Formula, Symmetry, Case, Functional, Remark, Energy of substitution [eV]
α-Cu3O8V2, P-1, "substitutional Bi impurity at the Cu site (4-fold site), 1 in 6", r²SCAN+rVV10, doubtful: it includes the strain energy of another functional's geometry, -0.41
YAuAl intermetallic, Pnma, "substitutional Pt impurity at the Au site, 1 in 8", r²SCAN+SOC, doubtful: it includes the strain energy of another functional's geometry, -0.92
La2Rh3Zn intermetallic, R-3m, "substitutional Al impurity at the Zn site, 1 in 4", LDA, doubtful: it includes the strain energy of another functional's geometry, -0.97
TiNbCo4Al2 intermetallic, P-4m2, "substitutional Ta impurity at the Ti site, 1 in 4", vdW-DF, doubtful: it includes the strain energy of another functional's geometry, 0.68
Ag4Se5Te, I4/m, "substitutional S impurity at the Se site (next to 5 Ag and 1 Te), 1 in 15", HSE06, doubtful: it includes the strain energy of another functional's geometry, 0.11
YPd8Ga4 intermetallic, C2/m, "substitutional Sn impurity at the Ga site, 1 in 8", MACE-MPA-0 (machine-learned potential), -, 0.69
AuGeHf4N2, P-6m2, "substitutional Ga impurity at the Au site, 1 in 4", r²SCAN+SOC, doubtful, 0.15
Ag2HgSiS2Se2, C2, "As substituting for Se, 1 in 8", PBEsol, -, 1.11
Hf4InSn intermetallic, P4/mcc, "substitutional Ta impurity at the Hf site, 1 in 16", r2SCAN, -, 0.66
MoN, P63/mmc, "Zr substituting for Mo (site 1 of 2), 1 in 36", PBEsol, doubtful, -2.20
Al7As6InP2, Pm, "substitutional Cd impurity at the Al site (site 6 of 7), 1 in 14", SevenNet-0 (machine-learned potential), -, 0.94
Pt3Al, P4/mbm, "Au substituting for Pt (site 2 of 3), 1 in 24", HSE06, -, 0.61
B2Fe4MnP, Fmmm, "substitutional Ni impurity at the Mn site, 1 in 4", PET-OMat-S (machine-learned potential), -, 0.36
Ru2Al3 intermetallic, I4/mmm, "substitutional Pt impurity at the Al site (next to 6 Al and 8 Ru), 1 in 15", PBEsol, -, 1.45
NiAs-type AlAs, -, "substitutional Na impurity at the Al site, 1 in 18", LDA, doubtful: it includes the strain energy of another functional's geometry, 0.92
Al2BGaP4, Amm2, "substitutional Zn impurity at the Al site, 1 in 8", r2SCAN, -, 1.36
Ca3Cu8Ga3 intermetallic, P-1, "substitutional Sc impurity at the Ca site (15-fold site), 1 in 6", r²SCAN+SOC, doubtful: it includes the strain energy of another functional's geometry, -0.59
Ca2PtAu intermetallic, Amm2, "substitutional Cu impurity at the Pt site, 1 in 6", PBEsol, -, 1.23
scandium copper selenide (Sc2CuSe), P21/m, "substitutional N impurity at the Se site, 1 in 8", HSE06, -, 0.52
Mo3S4, R-3, "B substituting for S (4-fold site), 1 in 16", LDA, doubtful: it includes the strain energy of another functional's geometry, 3.96
Cu, Fm-3m, "Mo substituting for Cu, 1 in 27", LDA, doubtful: it includes the strain energy of another functional's geometry, 2.28
Zr6AuBi2, P31m, "Nb substituting for Zr (11-fold site), 1 in 18", r2SCAN, -, 1.21
AlC2Zr3 MAX phase, -, "substitutional Si impurity at the C site, 1 in 16", r2SCAN, -, 2.84
MgY6Ru5 intermetallic, C2/m, "substitutional Ag impurity at the Ru site (site 3 of 3), 1 in 10", MACE-MPA-0 (machine-learned potential), -, -0.33